First-principles data

- Fr3Na2F5 (I4/mmm): r2SCAN shifted to the HSE06 gap with spin–orbit coupling RI at 589 nm (polarization ⊥ c) 1.55, index of refraction for c-polarized light (589 nm) 1.56
- GaTeI7 (#7): r2SCAN+rVV10 n(Ga 4s) per atom summed over filled states 1.1, occupied Ga 4s band centre relative to the VBM -6.94 eV, n(Ga 4p) per atom summed over filled states 1.8, n(Te 5s) per atom summed over filled states 1.9, occupied Te 5s band centre relative to the VBM -11.66 eV, n(Te 5p) per atom summed over filled states 3.3
- Ir8Cu (#139), Ir-193 Moessbauer spectrometry: r2SCAN average isomer shift relative to Ir metal 0.10 mm/s
- Cs8Sb2S (#71): r2SCAN+rVV10 Cs–S nearest-neighbor distance 3.41 Å, first-neighbor distance r(Cs–Cs) 3.78 Å, Cs–Sb nearest-neighbor distance 3.87 Å
- RuTa3S6 (#182): r2SCAN interband ε2 averaged over 800–2500 nm 13
- PaTaVO6 (#163): r2SCAN+U shifted to the HSE06 gap refractive index extrapolated to infinite wavelength 2.21, high-frequency relative permittivity 4.88, refractive index n (λ = 589 nm) 2.35, double refraction at long wavelengths 0.218, refractive-index anisotropy at 589 nm 0.234, direct optical absorption onset E_onset at 1 μm⁻¹ 2.57 eV
- Ga(NO2)(NO3)4 (#82): r2SCAN+rVV10 m*_DOS (electrons) 40 m0, NC (300 K) 6.3e+21 per cm³, spacing of the two lowest CBs 0.00 eV, hole mass 19 m0, hole density-of-states effective mass 13 m0, hole effective density of states (Nv) at 300 K 1.2e+21 per cm³
- Co2TeSeBr2 (#25): r2SCAN+rVV10 magnetic moment per atom 0.00 Bohr magnetons per atom